Calculations on monoclinic ScNbO4 (C2/c) with hybrid DFT (HSE06) yield a volume of 10.9 Å^3/atom.
With DFT (r2SCAN), we obtain for a (100)-oriented surface of tetragonal BaAgSF (P4/nmm) (12.6 Å thin film) an ionization potential (IP) of 4.04 eV.
With DFT (PBEsol), we obtain for an iron atom occupying a molybdenum lattice site (site 1 of 2) in tetragonal NbMo5Ir2 (P-4m2) (1 out of 20) a ΔE_sub of 0.36 eV.
With SevenNet-l3i5 (machine-learned potential), we obtain for MgBeCdSe3 (Cc) a S-wave velocity of the polycrystalline material of 2.161 km/s and a θD from elastic constants of 249.6 K.
With DFT (r2SCAN), we obtain for orthorhombic Zr6Zn5In (Immm) a unit-cell parameter a of 4.509 Å, a cell length b of 7.466 Å, a unit-cell edge length c of 13.54 Å, a volumetric mass density of 7.207 g/cm³, a mean nearest-neighbor separation of 2.891 Å and a minimum interatomic distance of 2.856 Å.
With hybrid DFT (HSE06), we obtain for a (11-20)-oriented surface of rhombohedral Ga3Al2N2As3 (R3m) (5.5 Å thin film) a calculated electronic band gap of 1.20 eV.
With MS2, we obtain for triclinic Rb8SiGeO8 (P1) (remark: doubtful: it includes the strain energy of another functional's geometry) a heat of formation of -1.78 eV per atom.
Calculations on the (11-20) surface of Sr2AsCl (R-3m) (11.1 Å film) with MACE-MPA-0 (machine-learned potential) yield a surface energy per unit area of 0.63 J m-2.